First-principles data

HSE06, on the structure from r2SCAN, of the electrons alone, at long wavelengths gives calcium dioxide (CaO2) in C2/c a birefringence Δn calculated with HSE06 of 0.168 and a n (HSE06) of 1.725. As measured, CaO2 (tetragonal, I4/mmm) has a refractive index of 1.895 (at 589 nm).
HSE06, on the structure from r2SCAN, of the electrons alone, at long wavelengths predicts that the lanthanum titanium oxide La2Ti4O11 in P6_3 has a birefringence Δn calculated with HSE06 of 0.080 and a n (HSE06) of 2.290.